| compound | space group | system | method | result |
|---|---|---|---|---|
| MnSe | Cmc2_1 | ε_[010] = +2%, uniaxial | DFT-PBEsol | longest Se–neighbour distance in the first coordination sphere 2.475 angstrom; average transverse strain -0.720 % |
| HfSSe | P2/m | -1.5% (100) biaxial strain | PBE+D3(BJ) | longest Se–neighbour distance in the first coordination sphere 2.649 angstrom; lattice strain Δd/d0 of the (100) planes 0.536 % |
| PtPdTe2Se2 | Pm | under 1 GPa | DFT-PBE | longest Se–neighbour distance in the first coordination sphere 2.655 angstrom; volume strain εV -1.904 % |
| Pb3CdSe4 | C2/m | +1.5% (100) biaxial strain | DFT (r2SCAN) | longest Se–neighbour distance in the first coordination sphere 3.232 angstrom; lattice strain Δd/d0 of the (100) planes -1.607 % |
| SnGe3SSe3 | Pmm2 | ε_[001] = +1.5%, uniaxial | DFT-PBEsol | longest Se–neighbour distance in the first coordination sphere 3.120 angstrom |
| Mo4S3Se4Te | Pm | ε_[010] = -1%, uniaxial | PBE+D3(BJ) | longest Se–neighbour distance in the first coordination sphere 2.539 angstrom; average transverse strain 0.185 % |
| Ti2TaMoSe8 | Pmm2 | +2.4% (010) biaxial strain | rev-vdW-DF2 | longest Se–neighbour distance in the first coordination sphere 2.620 angstrom; lattice strain Δd/d0 of the (010) planes -1.238 % |
| PbCd4Se5 | Imm2 | -0.75% (010) biaxial strain | DFT-PBE | longest Se–neighbour distance in the first coordination sphere 3.006 angstrom; lattice strain Δd/d0 of the (010) planes 0.856 % |